{"formula": "surface dissociation step CH3CHCH* + * → CH3CCH* + H* on Al/Ir-terminated IrAl(110)", "xc": "r2SCAN+rVV10//rev-vdW-DF2", "remark": "the same calculation in rev-vdW-DF2 missed its lab check", "activation barrier from the adsorbed reactant [eV]": 0.48}
{"formula": "CH3O* → CH3* + O* on Rh(211)", "xc": "rev-vdW-DF2", "remark": "this method missed its lab check", "activation barrier from the adsorbed reactant [eV]": 1.46}
{"formula": "reaction Ti(CH3CH(CH3)O)2* → Ti(CH3CH(CH3)O)(CH3C(CH3)O)* + H* on Al-terminated γ-TiAl(110)", "xc": "optB88-vdW//rev-vdW-DF2", "remark": "the same calculation in rev-vdW-DF2 missed its lab check; the barrier may be too low, as DFT didn't follow the whole path", "activation barrier from the adsorbed reactant [eV]": 0.94}
{"formula": "reaction Mo(NH2)Cp2* → Mo(NH2)(Cp)* + (Cp)* on Mo/N-terminated β-Mo2N(001)", "xc": "r2SCAN+rVV10//rev-vdW-DF2", "remark": "the same calculation in rev-vdW-DF2 missed its lab check", "activation barrier from the adsorbed reactant [eV]": 0.77}
{"formula": "reaction Cu(iPr-amd)* → Cu* + iPr-amd* on Al-terminated θ-CuAl2(001) precovered with 6.6 CH3 per nm²", "case": "1.83 nm² cell, iPr-amd: N,N'-diisopropylacetamidinate", "xc": "RPBE//rev-vdW-DF2", "remark": "the surface itself rearranges; the layer rearranges into a higher form than its reference, and a lower one may exist", "activation barrier from the adsorbed reactant [eV]": 1.29, "energy of the transition state relative to the gas-phase reactant [eV]": 0.94, "energy of the transition state less that on the clean surface, both relative to the gas [eV]": 3.04}
{"formula": "the reaction SiCl(CH3)2* → Si(CH3)2* + Cl* on Ir(111)", "xc": "rev-vdW-DF2", "remark": "this method missed its lab check", "activation barrier from the adsorbed reactant [eV]": 0.43}
{"formula": "the reaction AlH2(N(CH3)3)* → AlH2* + N(CH3)3* on Al/Rh-terminated RhAl(110)", "xc": "optB88-vdW//rev-vdW-DF2", "remark": "the same calculation in rev-vdW-DF2 missed its lab check", "activation barrier from the adsorbed reactant [eV]": 0.79}
{"formula": "the reaction CCH2CH2CCCHCHC* → CCHCH2CCCHCHC* + H* on Ru(0001)", "xc": "r2SCAN+rVV10//rev-vdW-DF2", "remark": "the same calculation in rev-vdW-DF2 missed its lab check", "activation barrier from the adsorbed reactant [eV]": 0.46}
{"formula": "CH2CH* → C2H2* + H* on the Al-terminated Al3Ti(110) surface", "xc": "r2SCAN+rVV10//rev-vdW-DF2", "remark": "the same calculation in rev-vdW-DF2 missed its lab check", "activation barrier from the adsorbed reactant [eV]": 0.69}
{"formula": "dissociation of adsorbed CH3NC(CH2)NCH2 into adsorbed CH3NCCH2 and CH2N on the Si-terminated NiSi2(111) surface", "xc": "RPBE//rev-vdW-DF2", "activation barrier from the adsorbed reactant [eV]": 0.93}
{"formula": "the reaction SiClF3* → SiF3* + Cl* on Si-terminated MnP-type RhSi(011) (axes b < a < c)", "xc": "r2SCAN+rVV10//rev-vdW-DF2", "remark": "the same calculation in rev-vdW-DF2 missed its lab check", "activation barrier from the adsorbed reactant [eV]": 0.71, "energy of the transition state relative to the gas-phase reactant [eV]": 0.34}
{"formula": "the reaction CH3CH(CH3)NC(CH3)NC(CH3)CH3* → CH3CH(CH3)NC(CH3)NC(CH2)CH3* + H* on Cu(111)", "xc": "r2SCAN+rVV10//rev-vdW-DF2", "remark": "the same calculation in rev-vdW-DF2 missed its lab check", "activation barrier from the adsorbed reactant [eV]": 0.70, "energy of the transition state relative to the gas-phase reactant [eV]": -0.83}
{"formula": "CH3CO* → CH3C* + O* on Mo(321)", "xc": "rev-vdW-DF2", "remark": "this method missed its lab check", "activation barrier from the adsorbed reactant [eV]": 0.24}
{"formula": "TiI2* → TiI* + I* on the Si/Ti-terminated C54-TiSi2(131) surface (lattice parameters a < b < c)", "xc": "optB88-vdW//rev-vdW-DF2", "remark": "the same calculation in rev-vdW-DF2 missed its lab check", "activation barrier from the adsorbed reactant [eV]": 0.77}
{"formula": "the reaction Al(N(CH3)2)F2* → AlF2* + N(CH3)2* on Al/Ni-terminated NiAl(110)", "xc": "optB88-vdW//rev-vdW-DF2", "remark": "the same calculation in rev-vdW-DF2 missed its lab check", "activation barrier from the adsorbed reactant [eV]": 0.99, "energy of the transition state relative to the gas-phase reactant [eV]": -1.38}
{"formula": "scission of chemisorbed SiF3I into adsorbed SiF2I and adsorbed F on CsCl-type RuSi(110) with Ru/Si termination", "xc": "optB88-vdW//rev-vdW-DF2", "remark": "the same calculation in rev-vdW-DF2 missed its lab check; only an estimate, as no saddle converged", "activation barrier from the adsorbed reactant [eV]": 1.04, "energy of the transition state relative to the gas-phase reactant [eV]": 0.47}
{"formula": "*SiBrI3 → *SiBrI2 + *I on t-WSi2(112) (tetragonal phase, Si-terminated)", "xc": "optB88-vdW//rev-vdW-DF2", "remark": "the same calculation in rev-vdW-DF2 missed its lab check; an adsorbate has partly split", "activation barrier from the adsorbed reactant [eV]": 0.05}
{"formula": "Al/Co-terminated CoAl(110): Al(Me-amd)(C2H5)2* -> Al(C2H5)2* + Me-amd*", "case": "Me-amd: N,N'-dimethylacetamidinate", "xc": "rev-vdW-DF2", "remark": "this method missed its lab check", "activation barrier from the adsorbed reactant [eV]": 0.12, "energy of the transition state relative to the gas-phase reactant [eV]": -1.81}
{"formula": "dissociation step *CH3CH(C)OH → *CH3CHC + *OH on the (0001) facet of Co", "xc": "r2SCAN+rVV10//rev-vdW-DF2", "remark": "the same calculation in rev-vdW-DF2 missed its lab check", "activation barrier from the adsorbed reactant [eV]": 0.56}
{"formula": "CH3N(CH3)CH2C(CH3)O* ⟶ CH3N(CH3)CHC(CH3)O* + H* at the Ni-terminated (100) facet of δ-phase Ni2Si (lattice constants b < a < c)", "xc": "r2SCAN+rVV10//rev-vdW-DF2", "remark": "the same calculation in rev-vdW-DF2 missed its lab check", "activation barrier from the adsorbed reactant [eV]": 0.91, "energy of the transition state relative to the gas-phase reactant [eV]": -1.44}
{"formula": "reaction cyclo[CH2CH2CH2CHCHCH]* → chd* + H* on Si-terminated tetragonal MoSi2(112)", "case": "chd: 1,3-cyclohexadiene", "xc": "r2SCAN+rVV10//rev-vdW-DF2", "remark": "the same calculation in rev-vdW-DF2 missed its lab check; the barrier may be too low, as DFT didn't follow the whole path", "activation barrier from the adsorbed reactant [eV]": 0.97}
{"formula": "fragmentation of a C6 chain adsorbed on Si-terminated CoSi2(111) into surface-bound CCCC and C2", "case": "chain-C6: a chain of bare carbon atoms", "xc": "rev-vdW-DF2", "remark": "this method missed its lab check; the surface itself rearranges", "activation barrier from the adsorbed reactant [eV]": 1.12}
{"formula": "SiHF3* → SiHF2* + F* on the Si-terminated NbSi2(10-12) surface", "xc": "optB88-vdW//rev-vdW-DF2", "remark": "the same calculation in rev-vdW-DF2 missed its lab check", "activation barrier from the adsorbed reactant [eV]": 0.39, "energy of the transition state relative to the gas-phase reactant [eV]": 0.08}
{"formula": "dissociation step *W(CH3)6 → *W(CH3)5 + *CH3 on the (110) facet of W", "xc": "optB88-vdW//rev-vdW-DF2", "remark": "the same calculation in rev-vdW-DF2 missed its lab check", "activation barrier from the adsorbed reactant [eV]": 0.09, "energy of the transition state relative to the gas-phase reactant [eV]": -0.79}
{"formula": "reaction Ta(NH3)Cp(CO)2* → TaCp(CO)2* + NH3* on N-terminated ε-TaN(10-11)", "xc": "rev-vdW-DF2", "remark": "this method missed its lab check; a bond is so stretched that an adsorbate may be little more than its pieces; a pose with a barely broken bond is lower; the barrier may be far too high, as the path may not begin at the reactant's lowest pose; only an estimate, as no saddle converged", "activation barrier from the adsorbed reactant [eV]": 0.26}
{"formula": "reaction Pt(CH3)3(Cp)* → Pt(CH3)3* + (Cp)* on Si-terminated PtSi(011) (axes b < a < c)", "xc": "RPBE//rev-vdW-DF2", "remark": "the path may rise further; only an estimate, as no saddle converged; the reactant is unbound in this method, so this means little", "activation barrier from the adsorbed reactant [eV]": 0.71}
{"formula": "CH3C(CH3)N* → CH3C(CH2)N* + H* on the Si-terminated TaSi2(10-12) surface", "xc": "rev-vdW-DF2", "remark": "this method missed its lab check", "activation barrier from the adsorbed reactant [eV]": 1.14}
{"formula": "decomposition of adsorbed CH2C to adsorbed CH2 and adsorbed atomic carbon on Ni/Si-terminated NiSi(111)", "xc": "optB88-vdW//rev-vdW-DF2", "remark": "the same calculation in rev-vdW-DF2 missed its lab check; the saddle has no imaginary mode on a rigid slab", "activation barrier from the adsorbed reactant [eV]": 2.25}